First-principles data

* Sc4P2Se3 in C2/m, monoclinic: revTPSS (remark: doubtful: it includes the strain energy of another functional's geometry) E_form -1.5 eV per atom